crystal	case	method	remark	quadrupole coupling C_Q of ¹⁷O [MHz]	field-gradient asymmetry η
low-density a-InGaZnO₄ model with ρ = 4.75 g·cm⁻³	O atom (bonded to 2 In and 1 Ga; 3.48 Å from the defect) at an O vacancy holding one H (charge +1; as H on metal; the missing O was bonded to 2 In and 1 Ga; nearest metals Ga at 1.8 Å, In at 2.3 Å, In at 2.7 Å, Zn at 3.2 Å and In at 3.5 Å)	r2SCAN	such values missed their lab check; a learned potential made the glass	4.73	0.69